Simulation summary

Q: What does PET-MAD-S 1.6+D3(BJ) (machine-learned potential) give for a nanosheet of Ga₂TeSe (space group R3m) (1 monolayer)?
A: The cleavage energy is 0.29 J/m2.

Q: What does DFT-PBEsol give for a neutral Pb vacancy (V_Pb) in PbGe₇ (space group P3m1) (32-atom host supercell)?
A: The mean outward shift of the defect site's first shell of neighbours is -0.659 Å and the largest shift of a host atom is 0.793 Å.